DFT results

Calculations on the (113) surface of Hf3TiN2 (space group Amm2) with r2SCAN yield a surface energy of 2.4 J/m².
Calculations on the (110) surface of LiGdHg7Zn7Se8S8 (space group Cm) with r²SCAN+rVV10 (remark: perhaps lowered by a distortion) yield a surface energy of 0.5 J/m².
Calculations on the (201) surface of Sc2Pt5Al (space group Pbam) with r2SCAN yield a surface energy of 1.4 J/m².
Calculations on the (131) surface of V3NiO (space group Cmcm) (non-spin-polarized) with r2SCAN yield a surface energy of 2.1 J/m².
With r2SCAN, we obtain for the (111) surface of KLiTlGaF6 (space group F-43m) (alt. termination) (remark: may be polar) a surface energy of 0.7 J/m².
With r2SCAN, we obtain for the (10-11) surface of Re2O7 (space group R-3) a surface energy of 0.1 J/m².
Calculations on the (10-2) surface of AgCO2 (space group P21/c) with r2SCAN yield a surface energy of 0.3 J/m².
Calculations on the (110) surface of CuGa2O2(AsO4) (space group C2/c) with r2SCAN yield a surface energy of 0.7 J/m².
With PBEsol, we obtain for the (310) surface of Nb4Pt4In3Ga (space group P-43m) a surface energy of 2.2 J/m².
With r²SCAN+rVV10, we obtain for the (10-11) surface of Ba3SnO (space group P63/mmc) (remark: may be polar) a surface energy of 0.7 J/m².
Calculations on the (101) surface of TaNbO4 (space group P21) with r2SCAN yield a surface energy of 1.2 J/m².
Calculations on the (0001) surface of LaZnSbTe (space group P-3m1) with r²SCAN+rVV10 yield a surface energy of 0.1 J/m².
Calculations on the (0001) surface of Zr5CSb3 (space group P63/mcm) with PBEsol yield a surface energy of 1.5 J/m².
Calculations on the (100) surface of β-Ga2O3 (space group C2/m) with r2SCAN yield a surface energy of 0.7 J/m².
With r²SCAN+D4, we obtain for the (0001) surface of W7Sb4Se14 (space group P-3) a surface energy of 0.1 J/m².
Calculations on the (0001) surface of Zn4Sb2O9 (space group P-3c1) with r2SCAN yield a surface energy of 0.7 J/m².